formula; symmetry; case; functional; remark; result
NaBa4Al2B8O18Cl3; P42nm; -; r2SCAN meta-GGA; -; "G 37 GPa; E 93 GPa"
ScAsS3; Pnma; -; r²SCAN+rVV10; -; compression modulus 20 GPa
Ge4SiO4TeSe5; P-4; -; r2SCAN meta-GGA; without LO-TO splitting; highest Γ-point phonon frequency 1000 cm^-1
oxygen monofluoride; C2; -; HSE06 hybrid DFT; -; calculated minimum direct energy gap 5.32 eV
WRuP; Pnma; -; r2SCAN meta-GGA; -; compression modulus 300 GPa
CsCuPSe3; P21/c; -; r2SCAN meta-GGA; -; net spin moment 0.00 μB/atom
CuAuInAlTe4; I-4; temperature: 600, bands: hse06, carriers: electrons, doping: 19; strained cells' stresses (r²SCAN); -; longitudinal modulus CL as entered in AMSET 79 GPa
Mg2Ni2H3; Cmmm; -; DFT (PBEsol); -; formation energy from the elements -0.20 eV per atom
NbNiIr; Pnma; (201) surface, no spin; r2SCAN meta-GGA; -; surface energy 2.51 J/m^2
PaRu3B (111); Pm-3m; -; r2SCAN meta-GGA; -; surface energy 2.55 J/m^2
AcCdPO; R-3m; -; r2SCAN meta-GGA; -; "lattice thermal conductivity along the a axis at 300 K from the Boltzmann transport equation with r2SCAN 6.92 W/mK; lattice contribution to the thermal conductivity along b at 300 K (Boltzmann transport, r2SCAN meta-GGA) 6.92 W/mK; c-axis lattice thermal conductivity at 300 K from the Boltzmann transport equation with r2SCAN 4.28 W/mK; mean free path above which phonons carry half of the heat at 300 K (Boltzmann transport, r²SCAN) 84.8 nm; average lattice thermal conductivity κL at 300 K without isotope scattering (Boltzmann transport equation, r2SCAN) 6.11 W/mK; 4ph scattering rate Γ_4ph normalised by the total rate for heat-carrying modes at 300 K (BTE with r2SCAN force constants) 8.1 %"
NiV2Se6; C2/m; (40-3) surface, no spin; r2SCAN meta-GGA; -; vacuum work function 5.38 eV
Ni3In2Ga; P-6m2; -; DFT (PBEsol); -; mean atomic volume 15.7 A^3/atom
PdPb3Bi2; P4/mmm; -; optB86b-vdW; -; net spin moment 0.00 μB/atom
Sc2HfO5; C2/c; temperature: 300; r2SCAN meta-GGA; -; "largest eigenvalue of κ_lat (r2SCAN, phonon BTE, T = 300 K) 9.56 W/mK; average lattice thermal conductivity κL at 300 K without isotope scattering (Boltzmann transport equation, r2SCAN) 8.01 W/mK; 4ph scattering rate Γ_4ph normalised by the total rate for heat-carrying modes at 300 K (BTE with r2SCAN force constants) 3.6 %; mean free path above which phonons carry half of the heat at 300 K (Boltzmann transport, r²SCAN) 55.8 nm; lattice thermal conductivity along the a axis at 300 K from the Boltzmann transport equation with r2SCAN 7.47 W/mK; lattice contribution to the thermal conductivity along b at 300 K (Boltzmann transport, r2SCAN meta-GGA) 7.06 W/mK"
NaNiGa2Al4; P4/mmm; -; DFT (PBEsol); -; "G 37 GPa; E 96 GPa"